GaSb [F-43m], recoiling Sb atom, bonded to 4 Ga, 144-atom cell at 0 K, kicked along [0.75 0.4 1], 54° from pointing at a bonded neighbour, on a line that passes 1.4 Å from the Sb atom 4.1 Å ahead, one trajectory after a recoil of 13.1 eV | r²SCAN molecular dynamics | E_kin of the PKA at 859.19 fs 0.68 eV | E_kin of the PKA at 1294.19 fs 0.07 eV